Calculated properties

At the rev-vdW-DF2 level, gaseous Zn(hfac)2 (from the crystal with space group C2/c, 4 formula units per primitive cell, an ordered model of a disordered crystal) shows a dipole moment μ of 0.03 D, a lowest harmonic frequency of 10 cm^-1 and an average Zn–O bond length of 1.954 angstrom.

At the scalar-relativistic r2SCAN level, an isolated F⁰–K⁰ atom pair (lowest electronic state found, positive if the K end is positive) shows a dipole at 0.125 Å internuclear separation of 5.35 D, a dipole at 0.15 Å internuclear separation of 5.10 D, a dipole at 0.2 Å internuclear separation of 4.79 D, a dipole at 0.25 Å internuclear separation of 4.42 D, a dipole at 0.3 Å internuclear separation of 3.23 D and a dipole at 0.35 Å internuclear separation of 1.12 D.

At the ωB97M-V without VV10//ωB97X-D3(BJ) level, gaseous Rh(C5Me5)(CO)2 (name: dicarbonyl(pentamethylcyclopentadienyl)rhodium) shows a μ of 3.54 D.

According to ωB97M-V without VV10//ωB97X-D3(BJ), gaseous CF2Br2 (name: dibromodifluoromethane) has a μ of 0.65 D and an α_iso (static, electronic) of 8.76 Å³.